| compound | space group | case | theory | result |
|---|---|---|---|---|
| ordered Ba0.5Sr0.5PtAs | P-3m1 | Lu_Ba center, 1 out of 4 | PBEsol | a-axis lattice constant 4.263 angstrom; lattice constant c 8.954 angstrom; average distance from the dopant site to its 12 nearest neighbors 3.288 angstrom; ΔV/V (per-atom volumes) -3.418 % |
| CoFe3 | - | (010) surface slab, roughly 8 Å in thickness, corresponding to a {110} face of the cubic parent | PBE | a-axis lattice constant 2.839 angstrom; b lattice parameter 8.057 angstrom; mean nearest-neighbor separation 2.427 angstrom; geometric thickness (center to center of the outermost atoms) 6.080 angstrom |
| sudovikovite (platinum(IV) selenide) | - | vanadium substitutional on Pt, (0001)-oriented, in-plane biaxial strain of +1.5%, 1 of 9 sites doped | rev-vdW-DF2 | a-axis lattice constant 3.830 angstrom; lattice constant c 4.959 angstrom; average distance from the dopant site to its 6 nearest neighbors 2.537 angstrom; ΔV/V (per-atom volumes) 1.292 % |
| Zr3CN | R3c | - | r2SCAN | a-axis lattice constant 5.698 angstrom; lattice constant c 15.96 angstrom |
| ordered Sn0.1875Si0.3125Ge0.5 | P1 | - | PBE | a-axis lattice constant 4.117 angstrom; b lattice parameter 7.119 angstrom; lattice constant c 14.30 angstrom |
| R8 Si | R-3 | C substituting for Si (site 2 of 2), under -1% of biaxial strain in the (0001) plane, 12.5% C | PBEsol | a-axis lattice constant 9.275 angstrom; lattice constant c 4.936 angstrom; average distance from the dopant site to its 4 nearest neighbors 1.960 angstrom; ΔV/V (per-atom volumes) -12.51 % |
| wurtzite aluminium phosphide | P63mc | Sn_Al center, 1 out of 18 | PBEsol | a-axis lattice constant 3.891 angstrom; lattice constant c 6.318 angstrom; average distance from the dopant site to its 4 nearest neighbors 2.539 angstrom; ΔV/V (per-atom volumes) 1.161 % |
| L21 GaZrCo2 | - | Al_Ga center, 1 out of 8 | r2SCAN | a-axis lattice constant 6.028 angstrom; average distance from the dopant site to its 8 nearest neighbors 2.595 angstrom; ΔV/V (per-atom volumes) 0.120 % |
| LaLuO3 (lanthanum lutetium oxide) | P3m1 | - | PBEsol | a-axis lattice constant 3.729 angstrom; lattice constant c 5.855 angstrom; mass density 8.522 g/cc; mean nearest-neighbor separation 2.255 angstrom; mean separation ⟨d⟩ between lutetium and its 4 closest neighbors 2.166 angstrom |
| SnC (tin monocarbide) | P3m1 | Ga_Sn center (site 1 of 5), 1 out of 15 | PBEsol | a-axis lattice constant 3.538 angstrom; lattice constant c 14.47 angstrom; average distance from the dopant site to its 4 nearest neighbors 2.068 angstrom; ΔV/V (per-atom volumes) -1.505 % |
| CdMnTe2 | Cm | P substituting for Te (next to 1 Cd and 3 Mn), 1 in 16 | PBEsol | a-axis lattice constant 7.671 angstrom; b lattice parameter 4.423 angstrom; lattice constant c 7.670 angstrom; average distance from the dopant site to its 4 nearest neighbors 2.387 angstrom; ΔV/V (per-atom volumes) -3.034 % |
| Pt3IrGe2Si2 | Pm | As_Ge center (next to 2 Ge, 1 Ir and 5 Pt), with 25% arsenic | PBE | a-axis lattice constant 5.641 angstrom; b lattice parameter 3.678 angstrom; lattice constant c 6.145 angstrom; average distance from the dopant site to its 8 nearest neighbors 2.717 angstrom; ΔV/V (per-atom volumes) 0.825 % |
| ordered InAs0.75P0.25 | P-42m | Se_P center, (001)-oriented, in-plane biaxial strain of +1.6%, 1 of 4 sites doped | PBE | a-axis lattice constant 6.231 angstrom; lattice constant c 6.105 angstrom; average distance from the dopant site to its 4 nearest neighbors 2.810 angstrom; ΔV/V (per-atom volumes) 1.365 % |
| Ga2InPAs2 | Imm2 | - | PBEsol | a-axis lattice constant 4.037 angstrom; b lattice parameter 4.053 angstrom; lattice constant c 17.26 angstrom |
| Cr2Ti2ZrN5 | R3m | Sn_Cr center (site 1 of 2), 1 out of 8 | PBEsol | a-axis lattice constant 3.038 angstrom; lattice constant c 36.38 angstrom; average distance from the dopant site to its 6 nearest neighbors 2.158 angstrom; ΔV/V (per-atom volumes) 2.363 % |
| CdP2 (cadmium diphosphide) | I4122 | Si_P center, 1 out of 16 | r2SCAN | a-axis lattice constant 7.774 angstrom; lattice constant c 4.488 angstrom; average distance from the dopant site to its 2 nearest neighbors 2.264 angstrom; ΔV/V (per-atom volumes) 0.632 % |